r²SCAN run on Mo2Nb3Hf (P4/mmm) finished: (ρλ)_max (worst transport axis) = 14.7 ×10⁻¹⁶ Ω m²
r²SCAN run on AlYGe2 (I4/mmm) finished: 4d orbital population per Y atom (occupied states) = 2.2, band center ε_4d − E_F of occupied Y states = -2.79 eV, 3p orbital population per Al atom (occupied states) = 2.0, band center ε_3p − E_F of occupied Al states = -5.59 eV, 4s orbital population per Ge atom (occupied states) = 1.4, band center ε_4s − E_F of occupied Ge states = -8.44 eV
HSE06 run on magnesium metavanadate (MgV2O6) (P2_1) finished: calculated E_g (direct) = 2.77 eV, calculated band gap including spin-orbit coupling = 2.77 eV
r²SCAN run on SnNb2B (P6_3/mmc) finished: ΔH_f = -0.5 eV atom⁻¹